| Formula | Symmetry | System | Functional | Result |
|---|---|---|---|---|
| monoclinic ordered WS1.5Se0.5 | #6 | free-standing 2D crystal, 1-layer-thick film | rev-vdW-DF2 | valence band maximum below the vacuum level 5.7 eV |
| Li4Mg2SiSn | Cmm2 | neutral Li vacancy (site 1 of 5), 32-atom cell, from the pure elements | SevenNet-l3i5 (machine-learned potential) | energy of formation -0.1 eV |
| 2H-PbI2 | P-3m1 | Ga substituting for Pb, under -0.75% of biaxial strain in the (0001) plane, 1 in 9 | MACE-MPA-0+D3(BJ) (machine-learned potential) | substitution energy E_sub 1.0 eV |
| tetragonal ordered ZrSn0.5Ge0.5O4 | #121 | - | MACE-MPA-0 (machine-learned potential) | shear modulus (VRH average) 66.62 GPa; E_Hill 180.3 GPa; C11 366.3 GPa; C12 153.1 GPa; C13 126.8 GPa; C33 311.0 GPa |
| monoclinic ordered Mg0.2Zn0.8Se0.6Te0.4 | #8 | - | PET-OMAD-S (machine-learned potential) | bulk elastic modulus 52 GPa |
| trigonal GeSi11 | #156 | substitutional As impurity at the Ge site (As_Ge), 1-in-4 replacement | PBEsol | unit cell dimension a 3.850 Å; cell length c 18.98 Å; average nearest-neighbor distance at the 4-coordinate dopant site 2.425 Å; atomic volume change ΔΩ/Ω0 -0.127 % |
| trigonal ordered InSe0.5S0.5 | #156 | free-standing 2D crystal, 1-layer-thick film | GLLB-SC | theoretical lowest direct bandgap 3.073 eV |
| monoclinic In3AlGaN2As3(010) | #8 | film thickness 7.8 Å | LDA | theoretical lowest direct bandgap 0.674 eV |
| PtNiGeSi | P21/m | (010) surface, 5.3 Å film | PBEsol | average nearest-neighbor distance ⟨dNN⟩ 2.301 Å; geometric slab thickness excluding atomic radii 3.653 Å; shortest interatomic distance d_min 2.212 Å |
| alpha-germanium(IV) nitride | - | substitutional C impurity at the N site (C_N) (site 4 of 4), 1-in-16 replacement | r2SCAN+rVV10 | net μ_spin per cell 1 μ_B; highest spin moment of any atom 0.423 μ_B |
| L10-ordered MnGa(101) | - | film thickness 8.7 Å | SevenNet-0 (machine-learned potential) | surface energy σ 1.2 J/m² |
| Ge7Si | C2/m | (001) surface, 8.0 Å film, hydrogen-capped | PBE | valence band maximum below the vacuum level 4.1 eV |
| monoclinic In5GaSb5As | #8 | - | r2SCAN | atomic volume 33 Å³ per atom |
| monoclinic In2SSe2 | #8 | free-standing 2D crystal, 2-layer slab | LDA | theoretical lowest direct bandgap 0.635 eV |
| monoclinic Zn2Al5 | #12 | substitutional Ga impurity at the Zn site (Ga_Zn), 1-in-10 replacement | PET-OMat-S (machine-learned potential) | substitution energy E_sub 0.1 eV |
| TaW2N3 | P-62c | - | PBE | ΔHf -0.4 eV/atom |